DFT results

We ran PBE0-D3(BJ) on the gas-phase reaction TiI4 + H2O → TiI3(OH) + HI (remark: not checked against measurements) and found that its heat of reaction at 298 K (ΔH, negative if exothermic) is 9.9 kJ/mol and its reaction entropy ΔSr (298 K, 1 bar) is 40 J/(mol K).
We ran PBE0-D3(BJ) on the gas-phase reaction Cu(acac)2 + HF → CuF(acac) + Hacac (acac: acetylacetonato) (remark: not checked against measurements) and found that its heat of reaction at 298 K (ΔH, negative if exothermic) is 68.3 kJ/mol and its reaction entropy ΔSr (298 K, 1 bar) is 65 J/(mol K).
When AlH(CH3)2 + HI → Al(CH3)2I + H2 (gas-phase protonolysis) is calculated with CCSD(T)//ωB97X-D3(BJ), the heat of reaction ΔH at 298 K is -149.6 kJ/mol.
We ran r2SCAN-D4//PBE0-D3(BJ) on the gas-phase reaction NH2CH2CH2NH2 → CH2CHNH2 + NH3 (remark: not checked against measurements) and found that its ΔH_rxn at 298 K is 24.9 kJ/mol.
When the gas-phase reaction AlFI2 → AlFI + I is calculated with r2SCAN-D4//PBE0-D3(BJ) (remark: not checked against measurements), the ΔH_rxn at 298 K is 318.0 kJ/mol.
We ran ωB97M-V//PBE0-D3(BJ) on the gas-phase reaction ScF3 + NH3 → ScF2(NH2) + HF (remark: not checked against measurements) and found that its heat of reaction at 298 K (ΔH, negative if exothermic) is 115.2 kJ/mol, its ΔG (298 K, 1 bar) is 115 kJ/mol, its ΔG (500 K, 1 bar) is 113 kJ/mol and its ΔG (700 K, 1 bar) is 111 kJ/mol.
We ran RPBE//PBE0-D3(BJ) on the gas-phase reaction cyclo[CH2CH2CH2CH2CH2CH2CHCH] → cyclo[CH2CH2CH2CH2CH2CHCHCH] + H (remark: not checked against measurements) and found that its ΔH_rxn at 298 K is 312.4 kJ/mol.
When the gas-phase reaction Al(EtCp)I2 → Al(CH3)I2 + cyclo[C(CH2)CHCHCHCH] is calculated with RPBE//PBE0-D3(BJ) (remark: not checked against measurements), the ΔH_rxn at 298 K is 88.8 kJ/mol.
When the gas-phase reaction HfCp2Cl2 + Si(O)(OSiH3)2 → Hf(OSiCl(OSiH3)2)Cp2Cl (second reactant: a molecular model of a silanone, which is an Si=O; surface modeled: silica) is calculated with PBE0-D3(BJ)//ωB97X-D3(BJ) (remark: not checked against measurements), the heat of reaction ΔH at 298 K is -291.3 kJ/mol.
When the gas-phase reaction La(vinyl)3 → LaH(vinyl)2 + C2H2 is calculated with ωB97M(2)//PBE0-D3(BJ) (remark: not checked against measurements), the heat of reaction at 298 K (ΔH, negative if exothermic) is 189.0 kJ/mol.
When the vapor-phase conversion of TaF5 and SiCl4 into TaClF4 and SiCl3F by exchange of ligands is calculated with PW6B95-D3(BJ)//ωB97X-D3(BJ) (remark: not checked against measurements), the heat of reaction ΔH at 298 K is -22.8 kJ/mol.
When the gas-phase reaction C2H6 → 2 CH3 is calculated with ωB97M-V//PBE0-D3(BJ), the ΔH_rxn at 298 K is 379.8 kJ/mol.
We ran rev-vdW-DF2//PBE0-D3(BJ) on the gas-phase reaction Al(CH3CH(CH2)CH3)2(acac) → Al(CH3CH(CH2)CH3)(acac) + CH3CH(CH2)CH3 (acac: acetylacetonate) (remark: not checked against measurements) and found that its ΔH_rxn at 298 K is 299.0 kJ/mol.
When the gas-phase oxidative addition Ir(MeCp) + CH3OH → IrH(CH3O)(MeCp) is calculated with CCSD(T)//ωB97X-D3(BJ) (remark: the same calculation in ωB97M-V missed its lab check on transition metals' reaction enthalpies; strong spin-orbit coupling is left out), the heat of reaction ΔH at 298 K is -290.9 kJ/mol.
When the gas-phase abstraction Ni(tmeda)Cl2 + OH → Ni(CH3N(CH3)CH2CHN(CH3)CH3)Cl2 + H2O (tmeda: tetramethylethylenediamine) is calculated with ωB97M-V//ωB97X-D3(BJ) (remark: this method missed its lab check on transition metals' reaction enthalpies; spin-contaminated), the heat of reaction ΔH at 298 K is -114.5 kJ/mol, the reaction Gibbs energy ΔrG at 100 °C and 1 bar is -122.9 kJ/mol, the reaction Gibbs energy ΔrG at 200 °C and 1 bar is -124.8 kJ/mol, the reaction Gibbs energy ΔrG at 300 °C and 1 bar is -126.6 kJ/mol and the reaction Gibbs energy ΔrG at 400 °C and 1 bar is -128.3 kJ/mol.
When the gas-phase reaction Si2H6 → SiH3SiH + H2 is calculated with PBE0-D3(BJ) (remark: not checked against measurements), the ΔH_rxn at 298 K is 245.8 kJ/mol and the reaction entropy ΔS at T = 298 K and p = 1 bar is 142 J/(mol K).